Compound & Symmetry & Case & Method & Computed smallest direct gap [eV] \\
\hline
Sc$_3$InGa$_2$N$_6$ & C2, #5 & on the lattice of Sc3InAl2N6 & HSE06 & 2.925 \\
hafnium germanate & P$\bar{4}$m2, #115 & - & GW (G₀W₀@PBE) & 2.498 \\
β-germanium(IV) nitride & P6$_3$/m, #176 & - & LDA & 1.838 \\
GaB$_3$N$_2$P$_2$ & Pmm2, #25 & - & LDA & 1.389 \\